Simulation summary

Compound	Symmetry	Method	Volume [Å³/atom]
CaI2 (calcium diiodide)	P-62m	r2SCAN	35.2
Y4Hf3ZrPb4	C2/m	HISS	26.6